DFT results

According to optPBE-vdW, CaBe2Ge2-type CeNi$_2$As$_2$ has an electronic density of states near the Fermi level (within about 0.2 eV) of 1.503 states/eV per atom.
According to DFT (PBEsol), a La$_5$CS$_4$(110) slab in I4/m, tetragonal (film thickness 6.4 Å) has an electronic density of states near the Fermi level (within about 0.2 eV) of 0.506 states/eV per atom.
At the r2SCAN+SOC level, a UGe$_3$(111) slab in Pm$\bar{3}$m, cubic (film thickness 4.8 Å) shows an electronic density of states near the Fermi level (within about 0.2 eV) of 2.417 states/eV per atom.
According to rVV10, a freestanding sheet of niobium(IV) fluoride (NbF$_4$) in I4/mmm, tetragonal (thickness 1 layer) (remark: doubtful: the average over energy may be far from the value at the Fermi level itself, and can even change the other way) has an electronic density of states near the Fermi level (within about 0.2 eV) of 0.389 states/eV per atom.
According to TM, a thin film exposing the (110) face of Ti$_2$NbSb (slab thickness of about 10 Å, indexed in the ordered cell, Sb atoms nearest the surface replaced with Bi) has an electronic density of states near the Fermi level (within about 0.2 eV) of 0.908 states/eV per atom.
According to DFT-LDA, an AuZn(001) slab in P2$_1$3, cubic (film thickness 10.0 Å) has an electronic density of states near the Fermi level (within about 0.2 eV) of 0.296 states/eV per atom.
At the SCAN+rVV10 level, Mg$_3$VRh$_4$ in P4/mmm, tetragonal shows an electronic density of states near the Fermi level (within about 0.2 eV) of 0.576 states/eV per atom, a spin polarization around the Fermi energy of 27.67 % and a maximum site-projected spin moment of 0.297 μB.
At the DFT (PBEsol) level, a CoCu(100) slab in P4/nmm, tetragonal (film thickness 5.4 Å) shows an electronic density of states near the Fermi level (within about 0.2 eV) of 1.009 states/eV per atom, a spin polarization around the Fermi energy of -63.98 % and a maximum site-projected spin moment of 1.766 μB.
According to DFT (PBEsol), a Pt$_2$GeBi(010) slab in Pbcm, orthorhombic (film thickness 7.3 Å) has an electronic density of states near the Fermi level (within about 0.2 eV) of 0.362 states/eV per atom.
According to DFT (PBEsol), the (110) surface of MnFeAl in I4mm (9.4 Å film) (remark: doubtful) has an electronic density of states near the Fermi level (within about 0.2 eV) of 0.851 states/eV per atom, a spin polarization around the Fermi energy of 31.25 % and a maximum site-projected spin moment of 1.288 μB.
At the WC level, YSc2Al in P4mm shows an electronic density of states near the Fermi level (within about 0.2 eV) of 1.219 states/eV per atom and an average Fermi velocity of 1.993 10⁵ m/s.
According to HSE06 hybrid DFT, a HfTiN(11$\bar{2}$0) slab in P3m1, trigonal (film thickness 15.5 Å) has an electronic density of states near the Fermi level (within about 0.2 eV) of 0.490 states/eV per atom.
According to HSE06 hybrid DFT, the (101) surface of CoPd4Al5 in P4/mmm (8.7 Å film) has an electronic density of states near the Fermi level (within about 0.2 eV) of 0.338 states/eV per atom, a spin polarization around the Fermi energy of -6.08 % and a maximum site-projected spin moment of 1.417 μB.
According to HSE06 hybrid DFT, a CSi$_7$(100) slab in C2/m, monoclinic (film thickness 7.5 Å) has an electronic density of states near the Fermi level (within about 0.2 eV) of 0.280 states/eV per atom.
At the HSE06 hybrid DFT level, Ni$_3$AsS in Pmc2$_1$, orthorhombic shows an electronic density of states near the Fermi level (within about 0.2 eV) of 0.523 states/eV per atom.
According to DFT-LDA, a TiCrIrZn(110) slab in F$\bar{4}$3m, cubic (film thickness 6.4 Å) has an electronic density of states near the Fermi level (within about 0.2 eV) of 0.845 states/eV per atom, a spin polarization around the Fermi energy of -9.14 % and a maximum site-projected spin moment of 3.093 μB.